DFT results

compound & case & functional & result \\
\hline
sphalerite-type Al$_{0.67}$Sc$_{0.33}$N with As on 8.33% of the anion positions & no applied stress, one SQS realization with cell contents Al$_{32}$Sc$_{16}$N$_{44}$As$_{4}$ & r2SCAN+rVV10 & Q$_{Bader}$(Al), mean 2.46 e; Q$_{Bader}$(Sc), mean 1.88 e; Q$_{Bader}$(N), mean -2.27 e; Q$_{Bader}$(As), mean -2.15 e \\
rs-AlN with 8.33 cation% Li and 8.33 cation% V & no applied stress, one SQS realization with cell contents Al$_{40}$Li$_{4}$V$_{4}$N$_{48}$ & r2SCAN+rVV10 & Q$_{Bader}$(Al), mean 2.54 e; Q$_{Bader}$(V), mean 2.04 e; Q$_{Bader}$(Li), mean 0.88 e; Q$_{Bader}$(N), mean -2.36 e \\
Be/Hf co-doped zinc-blende AlN (12.5% Be and 12.5% Hf, as fractions of cation sites) & no applied stress, one SQS realization with cell contents Al$_{36}$Be$_{6}$Hf$_{6}$N$_{48}$ & r2SCAN+rVV10 & Q$_{Bader}$(Al), mean 2.49 e; Q$_{Bader}$(Hf), mean 2.29 e; Q$_{Bader}$(Be), mean 1.73 e; Q$_{Bader}$(N), mean -2.37 e \\
antipolar orthorhombic Pbca HfO$_{2}$ with cation fractions of 3.12% aluminum and 3.12% phosphorus & no applied stress, one SQS realization with cell contents Hf$_{30}$AlPO$_{64}$ & r2SCAN+rVV10 & Q$_{Bader}$(Al), mean 2.60 e; Q$_{Bader}$(Hf), mean 2.73 e; Q$_{Bader}$(P), mean 3.83 e; Q$_{Bader}$(O), mean -1.38 e \\
sphalerite-type Al$_{0.67}$Sc$_{0.33}$N with As on 4.17% of the anion positions & no applied stress, one SQS realization with cell contents Al$_{32}$Sc$_{16}$N$_{46}$As$_{2}$ & r2SCAN+rVV10 & Q$_{Bader}$(Al), mean 2.47 e; Q$_{Bader}$(Sc), mean 1.88 e; Q$_{Bader}$(N), mean -2.27 e; Q$_{Bader}$(As), mean -2.26 e \\
layered hexagonal (held flat) AlN with Mg on 25% of the cation sites and Zr on 25% of the cation sites, with the dopants filling whole columns along c & variable-cell relaxation to zero stress, Al$_{24}$Mg$_{12}$Zr$_{12}$N$_{48}$ supercell & r2SCAN+rVV10 & Q$_{Bader}$(Al), mean 2.50 e; Q$_{Bader}$(Mg), mean 1.71 e; Q$_{Bader}$(Zr), mean 2.31 e; Q$_{Bader}$(N), mean -2.25 e \\
layered hexagonal AlN held planar, containing substitutional oxygen on 6.25% of anion sites compensated by vacancies on 2.08% of cation sites & clamped to the wurtzite phase's (0001) plane at 0% biaxial strain, Al47N45O3 cell & r2SCAN+rVV10 & Q$_{Bader}$(Al), mean 2.53 e; Q$_{Bader}$(N), mean -2.53 e; Q$_{Bader}$(O), mean -1.75 e \\